DFT results

Q: What does DFT (r2SCAN) give for the V-W-Mo compound V<sub>4</sub>W<sub>5</sub>Mo<sub>2</sub> (C2/m)?
A: The elastic shear modulus is 100 GPa and the elastic modulus is 268 GPa.

Task: estimate the HSEsol result for samarium silver oxide (SmAgO<sub>2</sub>) (R-3m) (remark: without LO-TO splitting).
Answer: highest phonon wavenumber at q = 0 (without LO–TO splitting) 620 cm⁻¹

Task: estimate the DFT (r2SCAN) result for the Na-Cd-Sn compound NaCdSn (Imm2).
Answer: magnetic moment 0.0 μB/atom

Q: What does DFT (r2SCAN) give for D03 Fe<sub>3</sub>Si?
A: The density ρ is 7.31 g/cm3, the energy above the convex hull of competing phases is 15 meV atom⁻¹ and the cohesion energy is 4.87 eV/atom.
In the lab, it shows a density of 7.191 g/cm³ (single crystal, 293 K).